First-principles data

DFT (PBEsol) predicts that TiSnSi2O8 [Immm] (on the lattice of SnGeSi2O8) has a mean distance to the nearest neighbour of 1.813 Å and a mean distance from the Ti site to its 6 nearest neighbours of 1.938 Å.